{"formula": "SSc6Se5", "sg": "C2/m, #12", "xc": "DFT-r2SCAN", "density of states N(E) averaged over approximately EF ± 0.4 eV [states/eV per atom]": 0.324}
{"formula": "lanthanum niobate", "sg": "I41/a, #88", "case": "rhodium substituting for niobium (Rh(Nb)), 1 in every 8 substituted", "xc": "DD-r²SCANH", "calculated gap between the highest occupied and lowest unoccupied levels [eV]": 3.520}
{"formula": "AlAsGa2Se3", "sg": "Cm, #8", "xc": "PET-OMAD-S (machine-learned potential)", "remark": "without LO-TO splitting", "highest optical phonon frequency at Γ [cm⁻¹]": 410}
{"formula": "Nb5V", "sg": "C2/m", "case": "(100) surface, 9.7 Å film", "xc": "DFT-r2SCAN", "WF [eV]": 3.7}
{"formula": "C5NbSi4", "sg": "I-4m2, #119", "case": "boron substituting for carbon (B(C)) (site 2 of 3), 1 in every 25 substituted", "xc": "r²SCAN+SOC", "density of states N(E) averaged over approximately EF ± 0.4 eV [states/eV per atom]": 0.263}
{"formula": "Ge2PdY3Zn3", "sg": "P31m, #157", "xc": "DFT-HSE06", "density of states N(E) averaged over approximately EF ± 0.4 eV [states/eV per atom]": 0.294}
{"formula": "IrSc3Te2Y3", "sg": "P31m, #157", "case": "neutral interstitial iridium (Ir(i)), 27-atom cell, μi = μi(pure element)", "xc": "DFT-PBEsol", "formation energy E_f [eV]": 0.3}
{"formula": "SnBiSe", "sg": "P3m1", "case": "sheet, 1 layer", "xc": "DFT-HSE06", "remark": "doubtful: it includes the strain energy of another functional's geometry", "E_form [eV per atom]": -0.2}
{"formula": "Hf2Ir2La", "sg": "I4/mmm, #139", "xc": "DFT-PBEsol", "volume [Å³/atom]": 22}
{"formula": "FrNaLiP", "sg": "Pmn21", "xc": "DFT-PBEsol", "harmonic mean of the directional hole effective masses [mₑ]": 0.949, "polycrystalline shear modulus in the Voigt-Reuss-Hill approximation [GPa]": 8.16, "VRH-averaged elastic modulus E [GPa]": 21.30, "maximum zone-centre phonon frequency ω_max of the modelled cell [cm⁻¹]": 318.6, "energy of mixing ΔE_mix (reference states: FrNa2P and FrLi2P, both in space group Pmmn) [meV per atom]": 49.78, "Voigt-Reuss-Hill Poisson ratio ν_VRH": 0.306}
{"formula": "Mg3Pb4S3Se4", "sg": "Cm, #8", "case": "arsenic substituting for selenium (As(Se)) (site 4 of 4), 1 in every 12 substituted", "xc": "DFT-HSE06", "calculated width of the largest electronic gap close to EF [eV]": 0.500, "calculated gap between the highest occupied and lowest unoccupied levels [eV]": 0.000}
{"formula": "C6Hf5Ta", "sg": "C2/m, #12", "xc": "DFT-HSE06", "calculated VBM–CBM gap [eV]": 0.0}